First-principles data

A Mo_Hf⁰ center in HfMoO4 [I41/amd] (24-atom cell) was studied in TASK, where its M_tot per cell equals 10.01 Bohr magnetons and its largest on-site spin moment equals 1.950 Bohr magnetons.
A Pb_Nb center in BaNb2O6 [Pbam] (1 in 8) was studied in PBEsol, where its substitutional energy equals 8.76 eV.